We ran PBEsol on Na2LiCa6N3Se3 in C2/m (-1.5% biaxial strain in the (100) plane) and found that its E_strained − E_unstrained is 3.898 meV atom⁻¹ and its average in-plane normal stress (+ tensile, − compressive) is -2.151 GPa. We ran r2SCAN on HfZrSi4C6 in Cm (+2% biaxial strain in (001), no Poisson relaxation) (remark: doubtful: two programs disagree under PBEsol) and found that its E_strained − E_unstrained is 13.20 meV atom⁻¹. We ran SevenNet-l3i5 (machine-learned potential) on La2TaNbO8 in C2 ((100) plane strained biaxially by +0.8%) and found that its E_strained − E_unstrained is 0.736 meV atom⁻¹ and its average in-plane normal stress (+ tensile, − compressive) is 0.983 GPa. We ran r2SCAN on W3CrO12 in Cm (+1% biaxial strain in the (001) plane) and found that its E_strained − E_unstrained is -0.350 meV atom⁻¹ and its average in-plane normal stress (+ tensile, − compressive) is 1.506 GPa. We ran r2SCAN+D3(BJ) on C4H10N2O4 in Pccn ((010) plane strained biaxially by -2%) and found that its E_strained − E_unstrained is 0.625 meV atom⁻¹ and its average in-plane normal stress (+ tensile, − compressive) is -0.624 GPa. We ran PET-MAD-S 1.6 (machine-learned potential) on KSeO4 in P-1 (uniaxial strain ∥ [100]: +0.75%) and found that its E_strained − E_unstrained is 0.050 meV atom⁻¹ and its uniaxial tensile stress (negative in compression) is 0.126 GPa. When rhombohedral antimony in R-3m (shear strain of +3% between the [11-20] and [0001] directions) is calculated with HSE06+D3(BJ), the E_strained − E_unstrained is 4.177 meV atom⁻¹ and the shear stress τ is 1.755 GPa. We ran MACE-MPA-0 (machine-learned potential) on KBe2BO3F2 in R-3c (shear strain of +2.25% between the [11-20] and [0001] directions) and found that its E_strained − E_unstrained is 0.312 meV atom⁻¹ and its shear stress τ is 0.350 GPa. We ran PBEsol on Al5Sb3Te3 in Pmm2 ((001) plane strained biaxially by +1.5%) and found that its E_strained − E_unstrained is 2.799 meV atom⁻¹ and its average in-plane normal stress (+ tensile, − compressive) is 0.968 GPa. When CdZnS2 in P-4m2 (+1.6% biaxial strain in the (110) plane) is calculated with PBEsol, the E_strained − E_unstrained is 2.143 meV atom⁻¹ and the average in-plane normal stress (+ tensile, − compressive) is 1.052 GPa. We ran r2SCAN+D3(BJ) on Hf2TiS4Se2 in Cm ((001) plane strained biaxially by +1%) and found that its E_strained − E_unstrained is 2.088 meV atom⁻¹ and its average in-plane normal stress (+ tensile, − compressive) is 1.632 GPa. When Ga2Sn4BiAs in Aem2 ((001) plane strained biaxially by +2.4%) is calculated with HSE06, the E_strained − E_unstrained is 7.586 meV atom⁻¹ and the average in-plane normal stress (+ tensile, − compressive) is 1.552 GPa. When Ga4Al2As3Bi3 in P3m1 (shear strain of +1.8% between the [11-20] and [0001] directions) is calculated with r2SCAN, the E_strained − E_unstrained is 0.760 meV atom⁻¹ and the shear stress τ is 0.508 GPa. When InGa6N4As3 in R3m ((0001) plane strained biaxially by -1%) is calculated with MACE-MPA-0 (machine-learned potential), the E_strained − E_unstrained is 1.444 meV atom⁻¹ and the average in-plane normal stress (+ tensile, − compressive) is -1.356 GPa. We ran r2SCAN on A15 trichromium silicide (+3% biaxial strain in (001), no Poisson relaxation) (remark: doubtful) and found that its E_strained − E_unstrained is 38.65 meV atom⁻¹. We ran PET-MAD-S 1.6+D3(BJ) (machine-learned potential) on BiSb3S2Se2Te2 in Pm (-1.2% uniaxial strain along [100]) and found that its E_strained − E_unstrained is 0.642 meV atom⁻¹ and its uniaxial tensile stress (negative in compression) is -0.588 GPa. We ran PET-OMat-S (machine-learned potential) on ZrCoNiZn in F222 (+3% biaxial strain in (110), no Poisson relaxation) (remark: doubtful: it relaxed to a cell whose proportions differ from the given one's by over 8%) and found that its E_strained − E_unstrained is 21.46 meV atom⁻¹ and its average in-plane normal stress (+ tensile, − compressive) is 7.697 GPa. When Pb3Sn3Se4Te2 in C2/m (shear strain of +6.75% between the [010] and [001] directions) is calculated with PET-OMAD-S (machine-learned potential), the E_strained − E_unstrained is 4.136 meV atom⁻¹ and the shear stress τ is 0.692 GPa. We ran r2SCAN on Co4P4Se3S in R3 (+3% biaxial strain in the (11-20) plane) and found that its E_strained − E_unstrained is 25.01 meV atom⁻¹ and its average in-plane normal stress (+ tensile, − compressive) is 9.001 GPa. When TlSe-type In0.5Ga0.5Te ((100) plane strained biaxially by -1%) is calculated with SOGGA, the E_strained − E_unstrained is 1.396 meV atom⁻¹ and the average in-plane normal stress (+ tensile, − compressive) is -0.764 GPa. When MgRuIn in Amm2 ((001) plane strained biaxially by -1.2%) is calculated with HSE06, the E_strained − E_unstrained is 3.869 meV atom⁻¹ and the average in-plane normal stress (+ tensile, − compressive) is -3.112 GPa. We ran PBEsol on HfZrMo4O16 in Pm ((001) plane strained biaxially by +1.6%) and found that its E_strained − E_unstrained is 2.600 meV atom⁻¹ and its average in-plane normal stress (+ tensile, − compressive) is 1.690 GPa. We ran r2SCAN on In7Pb5 in Pmm2 (+2.25% biaxial strain in the (001) plane) (remark: doubtful) and found that its E_strained − E_unstrained is 3.283 meV atom⁻¹. We ran SevenNet-l3i5 (machine-learned potential) on 4H-germanium in P6_3/mmc (shear strain of +4.5% between the [11-20] and [1-100] directions) and found that its E_strained − E_unstrained is 3.978 meV atom⁻¹ and its shear stress τ is 1.185 GPa.